Q: What does r2SCAN give for LuCrO4Cl in C2/m, monoclinic?
A: The calculated least direct gap is 1.83 eV.